Calculated properties

Task: estimate the r2SCAN+rVV10 result for AlCdSbSe [Pmn21].
Answer: ρ 4.95 g/cc, energy relative to competing phases -12 meV atom⁻¹ and atomization energy per atom 3.15 eV per atom

Task: estimate the r2SCAN+rVV10 result for TiPtBiO6 [P212121].
Answer: ρ 8.40 g/cc, energy relative to competing phases 69 meV atom⁻¹ and atomization energy per atom 5.13 eV per atom